Within DFT-PBEsol, an atomically thin sheet of HgGeSe3 (remark: doubtful) is found to have a mean bond length between the Hg site and its 6 nearest neighbours of 2.778 Å.
ordered HgS0.25Se0.25Te0.5 (P2/m, no. 10) was studied in DFT-PBE, where its mean bond length between the Hg site and its 6 nearest neighbours equals 2.966 Å.
MgHgAs2O7 (C2, no. 5) was studied in DFT-PBEsol, where its mean bond length between the Hg site and its 6 nearest neighbours equals 2.330 Å.
Within DFT-PBE, Mg5HgO6 (C2/m) is found to have a mean bond length between the Hg site and its 6 nearest neighbours of 2.356 Å.